DFT results

| Compound | Symmetry | System | Theory | Result |
|---|---|---|---|---|
| GaTaTe<sub>4</sub> | P2/m | - | LDA | density of states within about 0.2 eV of the Fermi level 0.518 states/eV per atom |
| TiSiO<sub>4</sub> (100) surface | Cmmm | 12.5 Å thick film | LDA | electron affinity 6.8 eV |